GaNbO<sub>4</sub> in C2/m, No. 12; r²SCAN; net magnetic moment μ: 0.00 μB/atom
NiPd<sub>3</sub>Pt<sub>2</sub> (2 0 3) in P4/mmm, No. 123; r²SCAN; WF: 4.92 eV
CaFNOSr<sub>2</sub> (0 0 1) in Pnma, No. 62; r²SCAN; semilocal IP: 2.47 eV; electron affinity at the semilocal level: 0.17 eV
Mn<sub>5</sub>N<sub>2</sub>Ru in Cmmm, No. 65; r²SCAN; density: 7.04 g/cc; E<sub>compound</sub> − E<sub>competing</sub> phases: 32 meV per atom; energy of cohesion: 4.39 eV/atom; electronic DOS g(E<sub>F</sub>): 0.26 per eV per atom
Al<sub>6</sub>CoGe<sub>2</sub> in P-62m, No. 189; r²SCAN; density: 4.29 g/cc; E<sub>compound</sub> − E<sub>competing</sub> phases: 65 meV per atom; energy of cohesion: 3.89 eV/atom; electronic DOS g(E<sub>F</sub>): 0.17 per eV per atom
Ge<sub>2</sub>PdY<sub>5</sub> in Cmcm, No. 63; r²SCAN; G-modulus: 40 GPa; Young's modulus of elasticity: 101 GPa
Hf<sub>6</sub>N<sub>9</sub>Ra<sub>2</sub> in P-31m, No. 162; r²SCAN; density: 10.66 g/cc; E<sub>compound</sub> − E<sub>competing</sub> phases: 20 meV per atom; energy of cohesion: 6.62 eV/atom; electronic DOS g(E<sub>F</sub>): 0.10 per eV per atom
Al<sub>4</sub>Zn in R-3m, No. 166; r²SCAN; G-modulus: 34 GPa; Young's modulus of elasticity: 91 GPa
Ba<sub>2</sub>Cu<sub>4</sub>GaNiSr<sub>2</sub> (0 0 1) in P2<sub>1</sub>/m, No. 11, nonmagnetic calculation; r²SCAN; E<sub>surf</sub>: 0.20 J/m2
ErCl2 in P63/mmc; vdW-DF-cx; density: 5.34 g/cc; E<sub>compound</sub> − E<sub>competing</sub> phases: 50 meV per atom
As<sub>2</sub>SiSr (1 0 2) in I-42d, No. 122; r²SCAN; E<sub>surf</sub>: 0.65 J/m2
ScHfO3F in P21/c; r²SCAN; surface energy weighted by Wulff facet area fractions: 1.07 J/m2; percentage of total facet area from the dominant form in the equilibrium morphology: 44 %; flatness of the Wulff construction: 1.55; degree of elongation of the equilibrium particle shape: 1.03; Wulff crystal sphericity: 0.87; formation energy of a 5 nm nanoparticle: -3.832 eV/atom